- Ru segregated to the Σ3 (112)[1-10] coherent twin STGB in body-centred cubic Mo, taking the place of molybdenum atoms, 1.37 solute atoms per square nanometre: DFT-r2SCAN nearest-neighbor Ru-Mo distance (shortest) 2.67 Å, q_Bader(Ru solute) -0.85 e, grain boundary expansion relative to the clean boundary, measured along the boundary normal -0.02 Å